{"compound": "barium manganese antimonide (BaMnSb2)", "space_group": "#139", "system": "under 8 GPa", "method": "r2SCAN meta-GGA", "lattice constant a [Å]": 4.301, "lattice constant c [Å]": 23.12, "density [g/cm³]": 6.767, "mean distance to the nearest neighbour [Å]": 2.953, "shortest distance from Mn to its first shell of neighbours [Å]": 2.685, "longest distance from Mn to its first shell of neighbours [Å]": 2.685, "observed": "BaMnSb2 (D023, I4/mmm) at ambient pressure: a = 4.53, c = 24.34 Å"}